Simulation summary

MACE-MPA-0 (machine-learned potential) run on CsMn2P2 (space group I4/mmm), neutral Mn vacancy, 25-atom cell, from the pure elements finished: energy of formation = 1.81 eV